Simulation summary

(100)-oriented Cu2O carrying 5.6 OH/nm² in bridge sites (simulating copper's native oxide) relative to an amorphous SiO2 substrate carrying 4.1 OH/nm², initial uptake of tetrakis(dimethylamido)zirconium with no inhibitor, precursor at 10 Pa by transition-state theory on optB88-vdW//r2SCAN+rVV10 (no better than guessing on published processes) (remark: r2SCAN+rVV10 missed its lab check on sticking probabilities; first steps on ideal surfaces, not a film's selectivity; one patch of a glass that a learned potential made; the slab has a lower form; this approach missed its lab check on selectivity; uptake on SiO2 may be too high; uptake on oxidised Cu may be too high) → log10 of the uptake rate on oxidised Cu over that on SiO2 (150 °C) 0.0, log10 of the uptake rate on oxidised Cu over that on SiO2 (250 °C) 0.0, log10 of the uptake rate on oxidised Cu over that on SiO2 (350 °C) 0.0